Computed values

[r2SCAN+rVV10] orthorhombic Sb2Se3 in Pnma, Bi-for-Sb substitution, Wyckoff position 4c, coordinated by 6 Se at an average distance of 2.95 Å: nearest-neighbor Bi-Se distance (charge state +2) = 2.80 Å, distance of the Bi atom from the lattice site, charge +2 = 0.51 Å